Simulation summary

reaction SbHF2(g) + e⁻ → SbHF⁺(g) + F(g) + 2e⁻ by r2SCAN-D4//ωB97X-D3(BJ) (remark: not checked against measurements) => thermochemical threshold energy at 0 K 13.43 eV
the reaction Rh(CO)* → Rh* + CO* on Al/Rh-terminated RhAl(110) by rev-vdW-DF2 => Rh-C distance in the transition state (breaking bond) 2.50 Å, magnitude of the transition state's imaginary frequency (rigid slab) 147 cm-1, net Bader charge on the adsorbate in the transition state -1.20 e, zero-point correction to the forward barrier -0.03 eV
hexagonal CaNi2Si (P63/mmc), (10-11) surface orientation, in-plane transport direction orthogonal to [-12-10], no grain boundaries, purely diffuse surface scattering by r2SCAN + a Boltzmann size-effect model (remark: not checked against measurements; its bulk resistivity comes from a calculation that missed its lab check) => thin-film resistivity at 295 K (5 nm thick) 81.4 μΩ cm, thin-film resistivity at 295 K (10 nm thick) 59.5 μΩ cm, thin-film resistivity at 295 K (20 nm thick) 47.6 μΩ cm
cubic cobalt monosilicide (P213), F in an interstitial position, P_HF = P_H2 = 1 bar, solid solution only, compounds not considered by r2SCAN+rVV10 on rescaled r2SCAN geometries (remark: not checked against measurements) => log10 of the solubility in F atoms per host atom (100 °C) -80.3, log10 of the solubility in F atoms per host atom (400 °C) -46.6, log10 of the solubility in F atoms per host atom (800 °C) -30.9
amorphous In-Ga-Zn oxide (In:Ga:Zn = 2:2:1), O atom (neighbours Ga at 1.81 Å (which has 4 O), Ga at 1.92 Å (5 O), In at 2.18 Å (6 O)), defect-free, quenched sample 1, 1 eV broadening, energy scale calibrated to ZnO's measured peak by LAK with a full core hole on r2SCAN geometries (remark: such values missed their lab check; a learned potential made the glass) => onset of the O K-edge absorption (where the cross-section reaches 0.25 Mb) 532.26 eV, centroid of the O K-edge absorption (over 528 to 548 eV) 538.22 eV, peak energy of the O K-edge absorption (1st of 3 peaks) 535.8 eV, peak energy of the O K-edge absorption (2nd of 3 peaks) 539.6 eV, peak energy of the O K-edge absorption (3rd of 3 peaks) 543.9 eV
O-deficient site (V_O) with added N close to the a-Al2O3/a-InGa3Zn2O8 interface, depth in a-Al2O3 = 0.7 Å, relative to interface 1 by hybrid DFT (HSE06) (remark: one site in one model; this method missed its lab check) => isotropic N-14 hyperfine coupling of the atom with the most spin (charge state +2) 32.0 MHz
shorted ferroelectric capacitor of (001)-oriented HfO2 (space group Pca2_1) with NiO2-terminated LaNiO3(001) electrodes, 8 cation planes thick, cubic perovskite LaNiO3 strained to fit the film, abrupt single-domain model, polarization counted from cubic fluorite by spin-polarized r2SCAN+rVV10 on geometries relaxed without spin (remark: the same calculation in r2SCAN+rVV10 missed its lab check; the electrode is strained by up to 6.6%; an electrode reconstructed; a band edge is near the Fermi level in r2SCAN+rVV10, so carriers may spill into the film; includes any change in the interface's bonding) => change in the electron barrier on polarization switching (pointing away from the electrode minus toward it) 0.30 eV
decomposition of surface-bound MoOCl to surface-bound MoO and chlorine adatom on Mo(321) by optB88-vdW//rev-vdW-DF2 (remark: the same calculation in rev-vdW-DF2 missed its lab check) => activation barrier from the adsorbed reactant 0.13 eV
bare W(110) slab, bis(cyclopentadienyl)dimethylhafnium adsorbed on a full inhibitor layer of butanal (bound by butanal → C4H7O* + ½ H2; 4.0 per nm²), surface cell area 1.48 nm² by transition-state theory on optB88-vdW//r2SCAN+rVV10 (remark: not checked against measurements; with estimated vibrations) => log10 of the rate constant of molecular desorption in s⁻¹ (150 °C) 11.4, log10 of the rate constant of molecular desorption in s⁻¹ (250 °C) 12.7
wurtzite AlN with C and O substituting for 2.08% and 2.08% of the anions, respectively, unstrained single-domain Al48CN46O supercell by r2SCAN+rVV10 => clamped-ion piezoelectric constant e33 -0.41 C/m², internal-strain part of the piezoelectric constant e33 1.77 C/m², clamped-ion elastic constant C33 459 GPa
a-Si3N4 with 4.3 NH2/nm² and 4.3 NH/nm², reaction Mo(CO)6 → Mo(CO)5* + CO at a full inhibitor layer of CF3COOH (bound by CF3COOH + NH2* → C2O2F3* + NH3; 3.4 per nm²), at a gas pressure of 10 Pa, in a 1.16 nm² simulation cell by transition-state theory on rev-vdW-DF2//r2SCAN+rVV10 (remark: not checked against measurements; from a constrained structure, not a true saddle; its edge-sharing tetrahedra may be unusually reactive; one patch of a glass that a learned potential made; the slab has a lower form; with estimated vibrations) => log10 of the net rate per site in s⁻¹, ignoring competing reactions (150 °C) -20.1, log10 of the net rate per site in s⁻¹, ignoring competing reactions (250 °C) -16.3, log10 of the net rate per site in s⁻¹, ignoring competing reactions (350 °C) -13.7
cyclo[C(CH2CH3)(SiCl3)CHCHCHCH] adsorbed on RuSi(110) (CsCl structure) with mixed Ru/Si termination by detailed balance with unit sticking on r2SCAN+rVV10//rev-vdW-DF2 (remark: the same calculation in rev-vdW-DF2 missed its lab check on binding energies) => log10 of the desorption rate constant in s⁻¹ (200 °C) 8.3, log10 of the desorption rate constant in s⁻¹ (300 °C) 10.2, log10 of the desorption rate constant in s⁻¹ (400 °C) 11.5
dissociative attachment process e + PbH3 → H⁻ + PbH2 in the gas phase by ωB97M-V//ωB97X-D3(BJ) (remark: not checked against measurements) => thermochemical threshold energy at 0 K 0.60 eV
diffusion of subsurface O toward the Ru(0001) surface, θ_O = 5.2 nm⁻² (3 atoms/cell), least-bound atom, IS: lowest minimum at depth 2.15–4.3 Å, FS: lowest subsurface minimum at depth ≤ 2.15 Å, rest of the adlayer still adsorbed by BEEF-vdW on rescaled rev-vdW-DF2 geometries (remark: not checked against measurements) => overall barrier (without zero-point energy) 1.38 eV
amorphous In-Ga-Zn oxide (In:Ga:Zn = 5:1:3), O atom (bonded to 2 In and 1 Zn at 1.95 to 2.14 Å), defect-free, quenched sample 2 by r2SCAN with semicore states (remark: such values missed their lab check; a learned potential made the glass) => quadrupole coupling C_Q of ¹⁷O 4.51 MHz
a-InGaZnO (In:Ga:Zn = 4:2:3), O atom (bonded to 3 In and 1 Zn at 1.98 to 2.38 Å), no defects, quench #4 by DFT (r2SCAN) (remark: such values missed their lab check; a learned potential made the glass) => quadrupole coupling C_Q of ¹⁷O 2.61 MHz, field-gradient asymmetry η 0.51
surface reaction CH2NH_ads → CH2_ads + NH_ads at the Al/Ir-terminated (110) surface of IrAl by r2SCAN+rVV10//rev-vdW-DF2 (remark: the same calculation in rev-vdW-DF2 missed its lab check) => activation barrier from the adsorbed reactant 0.97 eV, energy of the transition state relative to the gas-phase reactant -0.90 eV
a-InGaZnO (In:Ga:Zn = 3:2:1), O atom (bonded to 2 In and 2 Ga; 3.06 Å from the defect) at interstitial H (charge +1; as a hydroxyl; nearest metals In at 2.4 Å, In at 2.6 Å, Ga at 2.6 Å, Ga at 2.6 Å and Zn at 2.7 Å) by DFT (r2SCAN) (remark: not checked against measurements; a learned potential made the glass; without the cell's charged background, about 0.2 eV higher per unit of positive charge; with the core hole its sign may differ) => initial-state O 1s binding-energy shift (relative to its element's mean in the defect-free film) 0.19 eV, initial-state O 1s binding-energy shift (relative to the same atom without the defect) -0.01 eV
LaTiGe3 (P63/mmc), r2SCAN structure by hybrid DFT (HSE06) => mean Fermi velocity 6.16 ×10⁵ m/s
neutral Kr atom interacting with a second neutral Kr atom in vacuum, lowest state found, impact parameter b = 0, vs. E_cm by scalar-relativistic LDA (remark: the same calculation in r2SCAN missed its lab check on noble gases' repulsion below 80 eV) => distance of closest approach (at 1000 eV) 0.623 Å, distance of closest approach (at 3000 eV) 0.4383 Å
organosilicate glass (SiCOH) with 25% of its bridges as Si-CH2-Si (Si32C16O48H32 model), reaction Si-O + HCl → Si-Cl + H-O of one molecule with one Si-O bond, a single 1.63 Å bond, picked for its low TS energy, between the attacked Si (bound to 3 O, 1 C) and the leaving O (bound to 2 Si, bond angle 130°) by rev-vdW-DF2 on r2SCAN+rVV10 geometries (remark: not checked against measurements; the glass is a bond-switching model) => energy of the molecule beside the bond before it reacts (relative to the free gas and the empty glass) -0.48 eV
hydroxylated wurtzite ZnO(0001), with 5.6 bridging OH per nm², after replacing 1.8 OH per nm² by F, reaction OH(surface) + HF(g) → F(surface) + H2O(g), 1.08 nm² cell by HSE06//r2SCAN+rVV10 (remark: not checked against measurements; the polar slab has an unscreened field) => mean reaction energy (from zero up to this coverage) -0.52 eV, mean reaction energy (from 0.9 per nm² up to this coverage) -0.59 eV
monoclinic ZrO2 (P21/c), Al on Zr's site next to F on O's site, charge 0, on the O site with 3 Zr at 2.05 to 2.16 Å, atom: Al with 5 O at 1.84 to 2.00 Å and 1 F at 2.36 Å, part of the defect by PBEsol ΔSCF on r2SCAN geometries (remark: such values missed their lab check, which had only other elements) => core-level Al 2p binding-energy shift (relative to Al on Zr's site at charge -1) 0.26 eV
surface reaction Ti(NH)Cl2_ads → TiCl2_ads + NH_ads at the N/Ti-terminated (100) surface of TiN by optB88-vdW//rev-vdW-DF2 (remark: this method puts whole depositions too far uphill) => reaction energy (each species adsorbed separately) 1.83 eV